DFT results

At the RPBE//rev-vdW-DF2 level, SiClN(CH3)2(ads) on TiSi(210) (Si-term., b < c < a) (remark: the same calculation in rev-vdW-DF2 missed its lab check) shows a formation energy referenced to gas-phase CH4, NH3, SiH4, HCl and H2 of 1.00 eV. At the HSE06 level, F occupying the oxygen site in a-Ga2O3 (mean over 8 sites with 3 Ga around the defect's anion, Fermi level at the conduction band minimum, against ½F2 and ½O2) (remark: a learned potential made the glass; not checked against measurements) shows a formation energy in charge state +1 of 0.73 eV. According to r²SCAN+rVV10//rev-vdW-DF2, CCO adsorbed on the Ru (0001) facet (remark: the same calculation in rev-vdW-DF2 missed its lab check) has a reaction energy to form it from the gases CH4, H2O and H2 of 2.79 eV. According to optB88-vdW//rev-vdW-DF2, SiH2 adsorbed on Ru/Si-terminated CsCl-type RuSi(110) (remark: the same calculation in rev-vdW-DF2 missed its lab check) has a ΔE_form (ref. SiH4(g) and H2(g)) of -0.71 eV. At the optB88-vdW//rev-vdW-DF2 level, the CH3CH/TiSi2(021) adsorption system (C49 phase, Si outermost layer, axes ordered a < c < b) (remark: the same calculation in rev-vdW-DF2 missed its lab check) shows a ΔE_form (ref. CH4(g) and H2(g)) of 1.25 eV. At the optB88-vdW//rev-vdW-DF2 level, CHNC adsorbed on the Ir (111) facet (remark: the same calculation in rev-vdW-DF2 missed its lab check) shows a reaction energy to form it from the gases CH4, NH3 and H2 of 3.46 eV. According to optB88-vdW//rev-vdW-DF2, SiH2SiH2 adsorbed on Si-terminated NiSi2(111) (remark: the same calculation in rev-vdW-DF2 missed its lab check) has a ΔE_form (ref. SiH4(g) and H2(g)) of -1.00 eV. According to optB88-vdW//rev-vdW-DF2, CH3CH2CH2 adsorbed on Ni/Si-terminated NiSi(111) (remark: the same calculation in rev-vdW-DF2 missed its lab check) has a ΔE_form (ref. CH4(g) and H2(g)) of 0.69 eV.